First-principles data

Compound, Space group, Theory, Electron mean free path λ (300 K) [nm]
ZrTeS, P3̄m1, "phonons alone in PBEsol, at 300 K", 4.8
Zr₃TiN₄, Pm3̄m, "phonons alone in PBEsol, at 300 K", 4.1
Ac₃InN, Pm3̄m, "phonons alone in PBEsol, at 300 K", 6.5
Zr₃Re₂In, P4/mmm, "phonons alone in PBEsol, at 300 K", 6.8
TlTaSe2, P-6m2, "phonons alone in PBEsol, at 300 K", 8.0
B2 MgHg, -, "phonons alone in PBEsol, at 300 K", 12.7
Be₂ZnP₂, P3̄m1, "phonons alone in PBEsol, at 300 K", 11.3
La₃AlBr₃, Pm3̄m, "phonons alone in PBEsol, at 300 K", 19.1
YAlC, Cmcm, "phonons alone in PBEsol, at 300 K", 20.3
LiPt₂Ga, I4/mmm, "phonons alone in PBEsol, at 300 K", 33.3
Ta3ReTc2, P4/mmm, "phonons alone in r²SCAN, at 300 K", 48.9
Mg2Pt, I4/mcm, "phonons alone in PBEsol, at 300 K", 22.8
tetradymite-type Hf₂PTe₂, R3̄m, "phonons alone in PBEsol, at 300 K", 6.2
PdAg₂Hg, P4/mmm, "phonons alone in PBEsol, at 300 K", 34.3
ThTe, Pm3̄m, "phonons alone in r²SCAN, at 300 K", 26.0
RaRu2P2, I4/mmm, "phonons alone in PBEsol, at 300 K", 12.2